1. Ga<sub>2</sub>Ba<sub>3</sub>GeSi in C2/c, no. 15: BEEF-vdW density of states within about 0.4 eV of the Fermi level 0.458 states/eV per atom
2. Ti<sub>6</sub>Na<sub>2</sub>O<sub>13</sub> in C2/m, no. 12: PBEsol+DMFT largest lasting moment of a d shell in the paramagnet 0.000 μB, largest instantaneous moment of a d shell 1.185 μB